First-principles data

Within MEAM (force field), orthorhombic MnFeNi6 in Cmmm (+1.5% biaxial strain in the (001) plane) is found to have an energy relative to the unstrained cell of 3.503 meV/atom and a mean in-plane stress, positive in tension of 3.271 GPa. rhombohedral MgScGaO4 in R3m (+3% uniaxial strain along [0001]) was studied in LDA, where its energy relative to the unstrained cell equals 5.627 meV/atom and its uniaxial stress, positive in tension equals 5.534 GPa. trigonal WSeTe in P3m1 (-1.2% biaxial strain in the (0001) plane) was studied in rev-vdW-DF2, where its energy relative to the unstrained cell equals 4.019 meV/atom and its mean in-plane stress, positive in tension equals -2.350 GPa. Within r²SCAN, Zr2TiGeO8 in Cm (+1% biaxial strain in the (100) plane) is found to have an energy relative to the unstrained cell of 1.454 meV/atom and a mean in-plane stress, positive in tension of 2.073 GPa. A freestanding sheet of PdSeO3 (+1.5% biaxial strain in its plane) was studied in GGA-PBEsol, where its energy relative to the unstrained cell equals 0.316 meV/atom and its mean in-plane stress, positive in tension equals 0.282 N/m. tetragonal Ba2TiTaO6 in P4/mmm (-3% biaxial strain in the (110) plane) was studied in MACE-MPA-0 (machine-learned potential), where its energy relative to the unstrained cell equals 25.36 meV/atom and its mean in-plane stress, positive in tension equals -10.55 GPa. Within LDA, rhombohedral Zn2SnGeO6 in R3 (+2% uniaxial strain along [0001]) is found to have an energy relative to the unstrained cell of 2.569 meV/atom and a uniaxial stress, positive in tension of 4.049 GPa. cubic CsKAgBiBr6 in F-43m (+0.75% biaxial strain in the (110) plane) was studied in PET-MAD-S 1.6 (machine-learned potential), where its energy relative to the unstrained cell equals -0.429 meV/atom and its mean in-plane stress, positive in tension equals 0.126 GPa.